| Formula | Symmetry | System | Functional | Computed bandgap energy [eV] |
|---|---|---|---|---|
| AgAlGeSe₃S | P1 | - | hybrid DFT (HSE06) | 2.56 |
| La₄S₂TeSeH₄ | C2/m | +1.5% biaxial strain in (010), no Poisson relaxation | DFT (r2SCAN) | 2.36 |